ωB97M-V//r²SCAN+rVV10 run on amorphous SiO2 with 4.1 OH per nm², etch step (*O)3Si(OH) + HI(g) → (*O)3SiI + H2O(g) (HI replacing OH), at a site where one Si atom starts bonded to O at 1.59, O at 1.61, O at 1.64, O at 1.65 Å, 1.45 nm² cell (remark: r2SCAN+rVV10 missed its lab check on barriers; a lower path may exist; one patch of a glass that a learned potential made; one site of one small amorphous model; the surface is metastable, as it has a lower form) finished: activation barrier (from the adsorbed state) = 1.50 eV, transition-state energy (relative to the separated reactants) = 1.22 eV, reverse barrier (from the adsorbed products) = 1.11 eV